First-principles data

We ran DFT (r2SCAN) on the (100) LaZnSbO surface (P4/nmm, #129) (6.3 Å film) and found that its surface energy is 0.79 J/m².
When the (100) facet of HfO2 (hafnium dioxide) (C2/m, #12) (18.9 Å film) is calculated with DFT (r2SCAN), the surface energy is 1.88 J/m².
When the (11-20) surface of TaMoCN (P-6m2) (9.0 Å film) is calculated with PET-OMAD-S (machine-learned potential), the surface energy is 1.40 J/m².
We ran DFT (PBE) on the (11-20) surface of In2PSb (R-3m) (4.0 Å film) and found that its surface energy is 0.35 J/m².
We ran DFT (PBEsol) on the (10-10) surface of LiC6 (P6/mmm) (11.2 Å film) and found that its surface energy is 4.07 J/m².
When the (100) Ti2Mo2CN surface (I-4m2, #119) (8.4 Å film) is calculated with PET-OMat-S (machine-learned potential), the surface energy is 1.81 J/m².
When the (11-20) WMo2 surface (P-3m1, #164) (4.5 Å film) is calculated with DFT (PBE), the surface energy is 2.84 J/m².
When the (110) facet of GaP (gallium(III) phosphide) (7.7 Å film) is calculated with PBE+D3(BJ), the surface energy is 0.99 J/m². Measurements on it find a surface energy of 1.5 J/m² (single crystal, (110) face, indentation bend fracture).
We ran DFT (LDA) on the (11-20) surface of AgBiS2 (R-3m) (6.1 Å film) and found that its surface energy is 0.76 J/m².
When the (11-20) surface of InGaZnO4 (R3m) (6.7 Å film) is calculated with r2SCAN+rVV10, the surface energy is 1.40 J/m².
When the (010) CoAgAs4 surface (P2_1/c, #14) (6.0 Å film) is calculated with PET-OMat-S (machine-learned potential), the surface energy is 0.43 J/m².
When the (100) LaPd2As2 surface (I4/mmm, #139) (4.3 Å film) is calculated with MACE-MPA-0 (machine-learned potential), the surface energy is 0.91 J/m².
When the (001) PtPdGeSi surface (P2_1/m, #11) (18.2 Å film) is calculated with PET-MAD-S 1.6 (machine-learned potential), the surface energy is 1.00 J/m².
We ran PW91 on the (11-20) Mg2Zn3S3Se2 surface (R3m, #160) (3.9 Å film) (remark: doubtful: it includes the strain energy of another functional's geometry) and found that its surface energy is 0.41 J/m².
We ran MACE-MPA-0 (machine-learned potential) on the (110) TiTaGe2Si2 surface (F222, #22) (6.3 Å film) and found that its surface energy is 1.68 J/m².
We ran PET-MAD-S 1.6 (machine-learned potential) on the (100) Li2LuCl5 surface (I4/m, #87) (4.0 Å film) and found that its surface energy is 0.55 J/m².
When the (100) FeB-type titanium monosilicide surface (Pnma, #62) (9.8 Å film) is calculated with DFT (LDA) (remark: doubtful: it includes the strain energy of another functional's geometry), the surface energy is 2.62 J/m².
We ran SevenNet-0 (machine-learned potential) on the (001) facet of laurite (ruthenium disulphide) (5.6 Å film) and found that its surface energy is 0.53 J/m².
We ran DFT (r2SCAN) on the (010) surface of K2PdO2 (Immm) (7.9 Å film) (remark: doubtful: it includes the strain energy of another functional's geometry) and found that its surface energy is 0.67 J/m².
We ran MACE-MPA-0 (machine-learned potential) on the (11-20) surface of NiAs-type PtSn (P63/mmc) (6.2 Å film) and found that its surface energy is 0.91 J/m².
When the (10-10) facet of greenockite (cadmium(II) sulfide) (3.6 Å film) is calculated with CHGNet 0.3.0+D3(BJ) (machine-learned potential), the surface energy is 0.35 J/m².
When the (110) surface of ZrTiN2 (P4/mmm) (6.6 Å film) is calculated with DFT (LDA), the surface energy is 1.66 J/m².
We ran MEAM (force field) on the (0001) hcp cobalt surface (6.0 Å film) and found that its surface energy is 2.10 J/m². Experiment gives Co (β (HCP), P63/mmc) a mean surface energy of 2.1 J/m².
When the (100) facet of nadorite (PbSbO2Cl) (5.7 Å film) is calculated with PET-OMat-S (machine-learned potential), the surface energy is 0.40 J/m².